Boltzmann equation in r²SCAN gives Rb2WO2F4 (space group Cm) (temperature: 300) an avg. lattice thermal conductivity (LTC) at 300 K with the r2SCAN meta-GGA of 0.70 W/(m·K), a lattice thermal conductivity along the least conductive direction at 300 K (BTE, r2SCAN) of 0.62 W/(m·K), an anisotropy factor κ_lat(max)/κ_lat(min) at T = 300 K from the BTE with the r2SCAN meta-GGA of 1.18, a mean ratio of phonon line width to phonon frequency at 300 K (DFT-BTE, r2SCAN) of 7.20 % and a coherence fraction κ_C/(κ_P + κ_C) at 300 K from r2SCAN BTE calculations of 25.00 %.
Boltzmann equation in r²SCAN predicts that FeMg2H6 (space group Fm-3m) (temperature: 300) has an avg. lattice thermal conductivity (LTC) at 300 K with the r2SCAN meta-GGA of 7.5 W/(m·K), a lattice thermal conductivity along the least conductive direction at 300 K (BTE, r2SCAN) of 7.50 W/(m·K), an anisotropy factor κ_lat(max)/κ_lat(min) at T = 300 K from the BTE with the r2SCAN meta-GGA of 1.00, a mode-averaged phonon linewidth normalized by frequency at 300 K with the r2SCAN meta-GGA of 6.4 % and a coherence fraction κ_C/(κ_P + κ_C) at 300 K from r2SCAN BTE calculations of 7.00 %.
Boltzmann equation in r²SCAN gives Pd2NiCu3O6 (space group I4_122) (temperature: 300) (remark: without scattering by spins) an avg. lattice thermal conductivity (LTC) at 300 K with the r2SCAN meta-GGA of 44.2 W/(m·K), a lattice thermal conductivity along the least conductive direction at 300 K (BTE, r2SCAN) of 37.35 W/(m·K) and an anisotropy factor κ_lat(max)/κ_lat(min) at T = 300 K from the BTE with the r2SCAN meta-GGA of 1.28.
Boltzmann equation in r²SCAN predicts that FeZnS2 (space group P-4m2) (temperature: 300) (remark: without scattering by spins) has an avg. lattice thermal conductivity (LTC) at 300 K with the r2SCAN meta-GGA of 28.1 W/(m·K), a lattice thermal conductivity along the least conductive direction at 300 K (BTE, r2SCAN) of 27.62 W/(m·K) and an anisotropy factor κ_lat(max)/κ_lat(min) at T = 300 K from the BTE with the r2SCAN meta-GGA of 1.06.
Boltzmann equation in r²SCAN predicts that ZrRhAs (space group F-43m) (temperature: 300) has an avg. lattice thermal conductivity (LTC) at 300 K with the r2SCAN meta-GGA of 23.2 W/(m·K), a lattice thermal conductivity along the least conductive direction at 300 K (BTE, r2SCAN) of 23.17 W/(m·K), an anisotropy factor κ_lat(max)/κ_lat(min) at T = 300 K from the BTE with the r2SCAN meta-GGA of 1.00, a mean ratio of phonon line width to phonon frequency at 300 K (DFT-BTE, r2SCAN) of 0.31 % and a coherence fraction κ_C/(κ_P + κ_C) at 300 K from r2SCAN BTE calculations of 0.37 %.
Boltzmann equation in r²SCAN gives Sn2ZrO6 (space group C2/m) (temperature: 300) an avg. lattice thermal conductivity (LTC) at 300 K with the r2SCAN meta-GGA of 20.9 W/(m·K), a lattice thermal conductivity along the least conductive direction at 300 K (BTE, r2SCAN) of 10.48 W/(m·K), an anisotropy factor κ_lat(max)/κ_lat(min) at T = 300 K from the BTE with the r2SCAN meta-GGA of 3.48, a mean ratio of phonon line width to phonon frequency at 300 K (DFT-BTE, r2SCAN) of 1.19 % and a coherence fraction κ_C/(κ_P + κ_C) at 300 K from r2SCAN BTE calculations of 1.28 %.
Boltzmann equation in r²SCAN predicts that NaBC (space group P6_3/mmc) (temperature: 300) has an avg. lattice thermal conductivity (LTC) at 300 K with the r2SCAN meta-GGA of 85.2 W/(m·K), a lattice thermal conductivity along the least conductive direction at 300 K (BTE, r2SCAN) of 26.55 W/(m·K), an anisotropy factor κ_lat(max)/κ_lat(min) at T = 300 K from the BTE with the r2SCAN meta-GGA of 4.31, a mean ratio of phonon line width to phonon frequency at 300 K (DFT-BTE, r2SCAN) of 0.58 % and a coherence fraction κ_C/(κ_P + κ_C) at 300 K from r2SCAN BTE calculations of 0.15 %.
Boltzmann equation in r²SCAN gives Ga2BeO4 (space group Pnma) (temperature: 300) an avg. lattice thermal conductivity (LTC) at 300 K with the r2SCAN meta-GGA of 27.1 W/(m·K), a lattice thermal conductivity along the least conductive direction at 300 K (BTE, r2SCAN) of 18.26 W/(m·K), an anisotropy factor κ_lat(max)/κ_lat(min) at T = 300 K from the BTE with the r2SCAN meta-GGA of 1.98, a mean ratio of phonon line width to phonon frequency at 300 K (DFT-BTE, r2SCAN) of 0.62 % and a coherence fraction κ_C/(κ_P + κ_C) at 300 K from r2SCAN BTE calculations of 0.99 %.
Boltzmann equation in r²SCAN predicts that PtPd2K3Cs3C6 (space group Cm) (temperature: 300) has an avg. lattice thermal conductivity (LTC) at 300 K with the r2SCAN meta-GGA of 2.1 W/(m·K), a lattice thermal conductivity along the least conductive direction at 300 K (BTE, r2SCAN) of 0.71 W/(m·K), an anisotropy factor κ_lat(max)/κ_lat(min) at T = 300 K from the BTE with the r2SCAN meta-GGA of 6.84, a mean ratio of phonon line width to phonon frequency at 300 K (DFT-BTE, r2SCAN) of 4.18 % and a coherence fraction κ_C/(κ_P + κ_C) at 300 K from r2SCAN BTE calculations of 16.11 %.
Boltzmann equation in r²SCAN predicts that ZnSiF6 (space group R-3) (temperature: 300) has an avg. lattice thermal conductivity (LTC) at 300 K with the r2SCAN meta-GGA of 5.1 W/(m·K), a lattice thermal conductivity along the least conductive direction at 300 K (BTE, r2SCAN) of 4.55 W/(m·K), an anisotropy factor κ_lat(max)/κ_lat(min) at T = 300 K from the BTE with the r2SCAN meta-GGA of 1.35, a mean ratio of phonon line width to phonon frequency at 300 K (DFT-BTE, r2SCAN) of 2.67 % and a coherence fraction κ_C/(κ_P + κ_C) at 300 K from r2SCAN BTE calculations of 5.24 %.
Boltzmann equation in r²SCAN predicts that Ru4ThAs10P2 (space group C2/m) (temperature: 300) has an avg. lattice thermal conductivity (LTC) at 300 K with the r2SCAN meta-GGA of 5.21 W/(m·K), a lattice thermal conductivity along the least conductive direction at 300 K (BTE, r2SCAN) of 4.98 W/(m·K), an anisotropy factor κ_lat(max)/κ_lat(min) at T = 300 K from the BTE with the r2SCAN meta-GGA of 1.08, a mode-averaged phonon linewidth normalized by frequency at 300 K with the r2SCAN meta-GGA of 0.6 % and a coherence fraction κ_C/(κ_P + κ_C) at 300 K from r2SCAN BTE calculations of 3.69 %.
Boltzmann equation in r²SCAN gives AlCsO2 (space group Cmce) (temperature: 300) an avg. lattice thermal conductivity (LTC) at 300 K with the r2SCAN meta-GGA of 3.59 W/(m·K), a lattice thermal conductivity along the least conductive direction at 300 K (BTE, r2SCAN) of 0.84 W/(m·K), an anisotropy factor κ_lat(max)/κ_lat(min) at T = 300 K from the BTE with the r2SCAN meta-GGA of 6.36, a mean ratio of phonon line width to phonon frequency at 300 K (DFT-BTE, r2SCAN) of 2.15 % and a coherence fraction κ_C/(κ_P + κ_C) at 300 K from r2SCAN BTE calculations of 6.75 %.